[HSE06 + spin-orbit coupling] AgBiF4 in P4/mmm, no. 123, holes (remark: The holes are so heavy that they may hop rather than move in bands, which the calculation assumes): thermopower at 300 K for a doping level of 1e+18 cm⁻³ = 804 μV/K, thermopower at 300 K for a doping level of 1e+19 cm⁻³ = 606 μV/K, thermopower at 300 K for a doping level of 1e+20 cm⁻³ = 410 μV/K, thermopower at 300 K for a doping level of 1e+21 cm⁻³ = 224 μV/K
[r2SCAN+rVV10] ZrTe5 in Cmcm, no. 63, 600 K: cubic anharmonic force as a percentage of the harmonic force at classical thermal displacements = 27, four-phonon scattering as a percentage of all scattering of heat-carrying phonons = 20, percentage contribution of tunneling to thermal conductivity = 9
[r²SCAN] RbCuO2 in Cmcm: formation energy = -1.14 eV atom⁻¹
[r2SCAN+U] Ba2La2NiTe2O12 in R-3, no. 148, 300 K: wavenumber below which modes carry 50% of the heat in a polycrystal with 100 nm grains = 55 cm^-1, wavenumber below which modes carry 90% of the heat in a polycrystal with 100 nm grains = 170 cm^-1
[r²SCAN] YGeF7 in P21, no. 4, 300 K: cubic anharmonic force as a percentage of the harmonic force at classical thermal displacements = 16, four-phonon scattering as a percentage of all scattering of heat-carrying phonons = 25, percentage contribution of tunneling to thermal conductivity = 25
[r2SCAN+rVV10] Ba3Si2As4 in C2/c, no. 15, 300 K: lattice thermal conductivity κ_L of an individual 100 nm crystallite along the a axis = 1.1 W m-1 K-1, lattice thermal conductivity along the b axis within a single 100 nm grain = 0.90 W m-1 K-1, lattice contribution to the thermal conductivity along c within one grain of size 100 nm = 0.97 W m-1 K-1
[r2SCAN + spin-orbit coupling] Cu2HgGeTe2S2 in Fmm2, no. 42, electrons (remark: The undoped crystal's own electrons and holes change the coefficient by 10 μV/K or more up to 10¹⁹ per cm³ at 300 K, up to 10¹⁹ at 600 K and up to 10²⁰ at 900 K, and the second set's often at heavier doping and lower temperature too. Those values hang on the overlap, and on giving electrons and holes the same relaxation time. r2SCAN can close a real gap. HSE06 gives these bands a gap of 0.40 eV): largest ratio of power factor to scattering time at 300 K = 1.9 ×10¹⁰ W/(m K² s), largest ratio of power factor to scattering time at 600 K = 6.9 ×10¹⁰ W/(m K² s), largest ratio of power factor to scattering time at 900 K = 14 ×10¹⁰ W/(m K² s)
[r²SCAN] laffittite (AgHgAsS3): Kurtz–Perry effective second-harmonic generation coefficient d_KP = 37.5 pm/V, largest second-harmonic generation d coefficient for all-parallel polarisations = 56.9 pm/V, Miller coefficient = 0.102 pm/V
[r²SCAN] Cu2ZnSiTeSe3 in Cm, at 600 K: wavenumber below which modes carry 50% of the heat in a polycrystal with 100 nm grains = 40 cm^-1, wavenumber below which modes carry 90% of the heat in a polycrystal with 100 nm grains = 86 cm^-1
[r²SCAN] SrSi7N10 in Pc, no. 7, 600 K: cubic anharmonic force as a percentage of the harmonic force at classical thermal displacements = 16, four-phonon scattering as a percentage of all scattering of heat-carrying phonons = 12, percentage contribution of tunneling to thermal conductivity = 40
[r2SCAN+U] NiMnTeO6 in P42nm, no. 102, 600 K: phononic part of the thermal conductivity = 12 W m-1 K-1, k_L (no isotope scattering) = 12 W m-1 K-1, κ_lat (grain size 100 nm) = 7.9 W m-1 K-1, lattice thermal diffusivity (D_lat) = 3.2 mm²/s, volumetric heat capacity at constant volume = 3.67 MJ/(m³ K), heat-capacity-weighted anharmonic linewidth (% of frequency) = 1.7
[r²SCAN] G-phase Nb6Ni16Ge7: temperature coefficient of resistivity at 300 K = 0.37 % per K, resistivity ρ at T = 77 K = 14 μΩ-cm, ρ_wire (8 nm, 300 K, best of three axes) = 130 μΩ-cm, current-weighted MFP at 300 K = 3.2 nm, Drude momentum relaxation time at 300 K = 14 fs, electronic contribution to the thermal conductivity at 300 K (Wiedemann–Franz law) = 7.6 W m-1 K-1
[r²SCAN] Li3Sr2C6O6N6F in P63/m (remark: without LO-TO splitting): highest optical phonon frequency at Γ = 1588 cm^-1
[HSE06 + spin-orbit coupling] SrY2F8 in C2/m, no. 12, holes (remark: The holes are so heavy that they may hop rather than move in bands, which the calculation assumes): largest ratio of power factor to scattering time at 300 K = 11 ×10¹⁰ W/(m K² s), largest ratio of power factor to scattering time at 600 K = 11 ×10¹⁰ W/(m K² s), largest ratio of power factor to scattering time at 900 K = 12 ×10¹⁰ W/(m K² s)
[PBEsol + spin-orbit coupling] SrAu3In3 in Pmmn: intrinsic resistivity at 300 K = 25.0 μΩ-cm
[r2SCAN+U] TaVO4 in C2/m, no. 12: maximum phonon frequency = 974 cm^-1, ω_LO,max at Γ = 965 cm^-1, average phonon frequency ⟨ω⟩ = 385 cm^-1, Debye temperature Θ_D based on the mean phonon frequency ⟨ω⟩ = 738 K, largest gap in the vibrational density of states (VDOS) = 9 cm^-1, ZPE = 71.6 meV per atom